tetragonal indium tin telluride (In2SnTe) (I-42d), share: 50 by HSE06 with 50% exact exchange -> HSE06 bandgap (50% HF exchange) 0.98 eV